Mn₂V₃O₈ (Pca2₁, No. 29) / r²SCAN+U / density: 4.50 g cm⁻³ / E_compound − E_competing phases: 38 meV atom⁻¹
YFe₂Al (R3̄m, No. 166) / r²SCAN / density: 5.73 g cm⁻³ / E_compound − E_competing phases: 46 meV atom⁻¹ / cohesive energy (E_coh): 4.45 eV atom⁻¹ / density of states at the Fermi level: 0.61 per eV per atom
Mn2Fe3 (C2/c) / r²SCAN / density: 6.94 g cm⁻³ / E_compound − E_competing phases: 175 meV atom⁻¹ / cohesive energy (E_coh): 3.92 eV atom⁻¹ / density of states at the Fermi level: 0.56 per eV per atom
Mn₂GaO₂(BO₃) (Pbam, No. 55) / r²SCAN+U / density: 4.90 g cm⁻³
CaMnBi₂ (P4/nmm, No. 129) / r²SCAN / density: 7.52 g cm⁻³ / E_compound − E_competing phases: -14 meV atom⁻¹ / cohesive energy (E_coh): 2.98 eV atom⁻¹ / density of states at the Fermi level: 0.24 per eV per atom
Mo₂FeB₂ (P4/mbm, No. 127) / r²SCAN / density: 8.50 g cm⁻³ / E_compound − E_competing phases: -35 meV atom⁻¹ / cohesive energy (E_coh): 6.10 eV atom⁻¹ / density of states at the Fermi level: 0.38 per eV per atom [measured: density = 8.441 g/cm³]
CuIn₃Sb₂Te₂ (P4̄m2, No. 115) / r²SCAN / density: 5.74 g cm⁻³ / E_compound − E_competing phases: 11 meV atom⁻¹ / cohesive energy (E_coh): 2.89 eV atom⁻¹
Li₃BiO₄ (P2/c, No. 13) / r²SCAN / density: 5.97 g cm⁻³ / E_compound − E_competing phases: -36 meV atom⁻¹ / cohesive energy (E_coh): 3.95 eV atom⁻¹
β-KSiH₃ (Pnma, No. 62) / r²SCAN / density: 1.46 g cm⁻³ / E_compound − E_competing phases: 40 meV atom⁻¹ / cohesive energy (E_coh): 2.69 eV atom⁻¹
DyCuAl (P-62m) / r²SCAN / density: 7.45 g cm⁻³ / E_compound − E_competing phases: -50 meV atom⁻¹ / density of states at the Fermi level: 0.60 per eV per atom
CaSi₇N₁₀ (Pc, No. 7) / r²SCAN / density: 2.94 g cm⁻³ / E_compound − E_competing phases: 54 meV atom⁻¹ / cohesive energy (E_coh): 5.87 eV atom⁻¹
A15 Mo₃Ir / LDA / density: 13.45 g cm⁻³ / E_compound − E_competing phases: 72 meV atom⁻¹ / density of states at the Fermi level: 1.17 per eV per atom
Mn6Si2B (P-62m) / PBEsol / density: 7.07 g cm⁻³ / E_compound − E_competing phases: 80 meV atom⁻¹ / density of states at the Fermi level: 1.11 per eV per atom
Hf(CN₂)₂ (Pbcn, No. 60) / r²SCAN+rVV10 / density: 4.08 g cm⁻³ / E_compound − E_competing phases: 47 meV atom⁻¹ / cohesive energy (E_coh): 6.54 eV atom⁻¹
orthorhombic SiP (Cmc2₁, No. 36) / r²SCAN+rVV10 / density: 2.36 g cm⁻³ / E_compound − E_competing phases: -43 meV atom⁻¹ / cohesive energy (E_coh): 4.35 eV atom⁻¹ [measured: density = 2.4 g/cm³ (powder)]
MgMn₂S₄ (I4₁/amd, No. 141) / r²SCAN / density: 3.18 g cm⁻³ / E_compound − E_competing phases: 47 meV atom⁻¹ / cohesive energy (E_coh): 3.94 eV atom⁻¹